1. VIr7 (P4/mmm): DFT (PBE) volume per atom 14.3 Å³ per atom
2. Ni$_2$Co$_3$La (#191), compare: mixture: DFT (PBEsol) E$_g$ (PBEsol) 0.00 eV
3. BaCrBr4 (I4/mcm): r²SCAN+rVV10 density 4.30 g/cm^3, E$_{hull}$ (compound itself excluded from the hull) 64 meV per atom, atomization energy per atom 3.69 eV atom⁻¹
4. PdNi$_2$K$_3$F$_9$ (#123): r²SCAN+U volume per atom 13.8 Å³ per atom
5. HoAsS (#62): DFT (PBE) density 7.29 g/cm^3, E$_{hull}$ (compound itself excluded from the hull) -56 meV per atom, electronic density of states at the Fermi level N(E$_F$) 0.01 per eV per atom
6. Hg$_2$NaF$_7$ (#1): r2SCAN meta-GGA (remark: the magnetic order is undecided) net magnetic moment μ 0.08 μB/atom
7. V$_3$CrSe$_4$ (#10): r2SCAN meta-GGA calculated E$_g$ 0.00 eV
8. NiLu$_2$BaO$_5$ (#71): HSE06 hybrid DFT calculated direct band gap 3.91 eV